O at the Σ3 (112)[1-10] symmetric tilt grain boundary in bcc Ta, one solute atom per 0.80 nm² / r²SCAN (remark: this method missed its lab check) / segregation energy from interstitial solution in bulk tantalum to the energetically most favourable site (negative if bound): -0.32 eV